Simulation summary

| Compound | Case | Functional | Remark | Thermochemical threshold energy at 0 K [eV] |
|---|---|---|---|---|
| gas-phase electron-impact dissociative ionization InF(NH2) + e⁻ → F⁺ + In(NH2) + 2e⁻ | - | CCSD(T)//ωB97X-D3(BJ) | not checked against measurements | 20.42 |
| the gas-phase ion-pair formation e⁻ + SiMe3(CH2tBu) → SiMe2(CH2tBu)⁺ + CH3⁻ + e⁻ | - | r2SCAN-D4//ωB97X-D3(BJ) | not checked against measurements | 9.67 |
| the gas-phase dissociative electron attachment e⁻ + GaCl(NH2)2 → Ga(NH2)2 + Cl⁻ | - | ωB97M-V//ωB97X-D3(BJ) | not checked against measurements | 0.99 |
| gas-phase DEA reaction SiHClBr + e⁻ → SiHBr + Cl⁻ | - | B2GP-PLYP-D3(BJ)//ωB97X-D3(BJ) | not checked against measurements | -0.16 |
| gas-phase dissociative electron attachment e⁻ + Hdmap → CH2NMe2⁻ + CH3CHOH | parent molecule: 1-dimethylamino-2-propanol | PBE0-D3(BJ)//ωB97X-D3(BJ) | not checked against measurements | 3.63 |
| gas-phase dissociative ionization e⁻ + CF3COMe → CH3C(O)CF2⁺ + F + 2 e⁻ | parent molecule: 1,1,1-trifluoroacetone | ωB97M-V//ωB97X-D3(BJ) | - | 13.60 |
| ionizing electron–AlBr3(CO) collision producing AlBr3 + CO⁺ + 2e in the gas phase | - | PBE0-D3(BJ)//ωB97X-D3(BJ) | not checked against measurements | 14.52 |
| gas-phase dissociative electron attachment e⁻ + Mg(NH2)(OtBu) → Mg(NH2) + OtBu⁻ | - | B2GP-PLYP-D3(BJ)//ωB97X-D3(BJ) | not checked against measurements | 2.41 |
| the gas-phase dissociative electron attachment e⁻ + IrCl(CO) → IrCl⁻ + CO | - | ωB97M-V//ωB97X-D3(BJ) | not checked against measurements; a ground state's spin is unsure | 0.62 |
| the gas-phase ion-pair formation e⁻ + As2H4 → AsH2AsH⁺ + H⁻ + e⁻ | parent molecule: diarsane | ωB97M-V//ωB97X-D3(BJ) | not checked against measurements | 10.47 |
| the gas-phase dissociative ionization e⁻ + Ir(acac)(CO)2 → Ir(acac)(CO)⁺ + CO + 2 e⁻ | acac: acetylacetonato | PBE0-D3(BJ)//ωB97X-D3(BJ) | not checked against measurements | 10.53 |
| gas-phase dissociative electron attachment e⁻ + ScH(NHMe)2 → Sc(NHMe)2 + H⁻ | - | PBE0-D3(BJ)//ωB97X-D3(BJ) | not checked against measurements | 2.44 |
| the gas-phase dissociative electron attachment e⁻ + SiHEt2 → SiEt2⁻ + H | - | B2GP-PLYP-D3(BJ)//ωB97X-D3(BJ) | not checked against measurements | 2.29 |
| the gas-phase dissociative electron attachment e⁻ + SnOI → SnO⁻ + I | - | r2SCAN-D4//ωB97X-D3(BJ) | not checked against measurements | 0.21 |
| gas-phase dissociative electron attachment e⁻ + YCl2(NEtMe) → YCl(NEtMe) + Cl⁻ | - | ωB97M-V//ωB97X-D3(BJ) | not checked against measurements | 1.84 |
| gas-phase dissociative electron attachment e⁻ + GaH2Et → GaH2 + C2H5⁻ | - | CCSD(T)//ωB97X-D3(BJ) | not checked against measurements | 3.27 |
| the gas-phase dissociative ionization e⁻ + WF5Cl → WF5⁺ + Cl + 2 e⁻ | - | r2SCAN-D4//ωB97X-D3(BJ) | not checked against measurements | 12.37 |
| formation of the FeO⁺/Cl⁻ ion pair in electron collisions with free FeOCl molecules | - | B2GP-PLYP-D3(BJ)//ωB97X-D3(BJ) | not checked against measurements; a ground state's spin is unsure | 9.04 |
| electron-attachment-induced fragmentation of vapor-phase TaF2(NH2) into TaF(NH2)⁻ and neutral F | - | B2GP-PLYP-D3(BJ)//ωB97X-D3(BJ) | not checked against measurements; a ground state's spin is unsure | 5.88 |
| neutral loss of SH on electron ionization of gaseous SiCl3(SH) (products: SiCl3⁺ + SH + 2 e⁻) | - | r2SCAN-D4//ωB97X-D3(BJ) | not checked against measurements | 11.59 |
| gas-phase dissociative ionization e⁻ + BH2(OMe) → BH(OMe)⁺ + H + 2 e⁻ | - | CCSD(T)//ωB97X-D3(BJ) | not checked against measurements | 10.76 |
| gas-phase ion-pair formation e⁻ + TiF4(py) → TiF3(py)⁺ + F⁻ + e⁻ | py: pyridine | B2GP-PLYP-D3(BJ)//ωB97X-D3(BJ) | not checked against measurements | 8.54 |
| gas-phase DEA reaction GeS2 + e⁻ → GeS + S⁻ | - | PBE0-D3(BJ)//ωB97X-D3(BJ) | not checked against measurements | 0.73 |
| the gas-phase dissociative electron attachment e⁻ + Zr(MeCp)(OMe) → Zr(OMe)⁻ + MeCp | - | B2GP-PLYP-D3(BJ)//ωB97X-D3(BJ) | not checked against measurements; spin-contaminated | 4.37 |